Simulation summary

Calculations on NpAl3 (Pm-3m) with r²SCANh yield a theoretical largest E_g near the Fermi energy of 0.535 eV, a theoretical HOMO-LUMO gap of 0.535 eV and a largest local spin magnetic moment μ_spin of 3.792 Bohr magnetons. Measurements on it find an ordered moment of 1.2 μB (AuCu3 type, for Np, neutron diffraction or Mössbauer). Calculations on Rb replacing Cs (RbCs) (18-fold site) in Cs6Fe2O5 (Cm) (substituted fraction x = 1/12) with HISS yield a theoretical largest E_g near the Fermi energy of 3.334 eV, a theoretical HOMO-LUMO gap of 3.334 eV, a total magnetization of the cell of 0.000 Bohr magnetons and a largest local spin magnetic moment μ_spin of 3.397 Bohr magnetons. With GW (G0W0@HSE06), we obtain for SeS2 (P1) a theoretical largest E_g near the Fermi energy of 3.154 eV and a theoretical HOMO-LUMO gap of 3.154 eV. Calculations on neutral interstitial H (H_i) in In2Ga4P3As3 (P-4m2) (24-site supercell) with PBE0 (remark: doubtful: the run may have ended in a false, metastable or unconverged electronic or spin state) yield a theoretical largest E_g near the Fermi energy of 0.685 eV, a theoretical HOMO-LUMO gap of 0.000 eV, a total magnetization of the cell of 0.500 Bohr magnetons and a largest local spin magnetic moment μ_spin of 0.121 Bohr magnetons. Calculations on neutral S on the Sn site (SSn) in PbSnS2 (R-3m) (32-site supercell) with TM yield a theoretical largest E_g near the Fermi energy of 0.290 eV and a theoretical HOMO-LUMO gap of 0.000 eV. Experimentally, undoped PbSnS2 (Pnma) has an optical gap of 1.05 eV. Calculations on neutral Zn on the Cd site (ZnCd) (site 1 of 3) in Cd3HgZnS5 (P1) (30-site supercell) with mBEEF yield a theoretical largest E_g near the Fermi energy of 1.440 eV and a theoretical HOMO-LUMO gap of 1.440 eV. With DD-RSH-CAM, we obtain for Na replacing Li (NaLi) in KLiCu2Br4 (I222) (substituted fraction x = 1/4) a theoretical largest E_g near the Fermi energy of 5.275 eV and a theoretical HOMO-LUMO gap of 5.275 eV. Calculations on TlCu2InCl6 (R-3) with WC (remark: doubtful) yield a theoretical largest E_g near the Fermi energy of 1.047 eV.